## ordered PbS0.5Se0.5 (space group Pm), neutral Se on the S site (site 1 of 3), supercell of 24 atoms
DFT-PBEsol results
mean radial shift ⟨Δr⟩ of the defect's first neighbours (negative if inward): 0.053 Å
maximum host-atom displacement Δr_max: 0.120 Å

## ordered In0.125Al0.875As (space group Pmm2), neutral As-site vacancy (site 5 of 6), supercell of 32 atoms
DFT (r2SCAN) results
mean radial shift ⟨Δr⟩ of the defect's first neighbours (negative if inward): -0.137 Å
maximum host-atom displacement Δr_max: 0.152 Å

## zinc selenide ZnSe (space group R3m), neutral Se-site vacancy (site 4 of 4), supercell of 32 atoms
DFT (r2SCAN) results
mean radial shift ⟨Δr⟩ of the defect's first neighbours (negative if inward): -0.131 Å
maximum host-atom displacement Δr_max: 0.841 Å

## V-Mn-Ru compound V2Mn3Ru3 (space group R3m), neutral Mn-site vacancy (next to 1 Mn, 7 Ru and 6 V), supercell of 32 atoms
DFT (r2SCAN) results
remark: doubtful
mean radial shift ⟨Δr⟩ of the defect's first neighbours (negative if inward): -0.062 Å
maximum host-atom displacement Δr_max: 0.195 Å